α-cristobalite SiO₂(101) surface with 4.9 single silanol groups per nm², band of the bend of OH bonded to Si (mixed with the Si-O stretch of OH bonded to Si; motion of the slab's own bonds; the higher in wavenumber of 2 such; one mode per cell) at the reacting site after the step Mo(CO)6 → Mo(CO)5* + CO, slab model with a cell area of 1.6 nm² by rev-vdW-DF2 (remark: such values missed their lab check in r2SCAN+rVV10; the product may have lower forms) => harmonic wavenumber 963 cm-1
Si(001)-(2×1) surface terminated with hydrogen except at the reaction site, band of the Si-Cl stretch of Cl bonded to Si (2 modes per cell) at the reacting site after the step SiH2Cl2(g) → SiH2Cl* + Cl* (at the two atoms of one dimer (bare Si and bare Si)), slab model with a cell area of 2.4 nm² by r2SCAN+rVV10 (remark: the product may have lower forms) => harmonic wavenumber (intensity-weighted mean) 537 cm-1, harmonic wavenumber with D in place of H 523 cm-1
Mo(110) (clean), band of the symmetric W-F stretch of F bonded to Mo and W (mixed with the Mo-F stretch of F bonded to Mo and W; one mode per cell) at the reacting site after the step WF4* → WF3* + F* (earlier: WF6 dissociates at its bond to F, then the fragment gives F to the face), slab model with a cell area of 1.1 nm² by r2SCAN+rVV10 (remark: such values missed their lab check in r2SCAN+rVV10; the product may have lower forms) => harmonic wavenumber 488 cm-1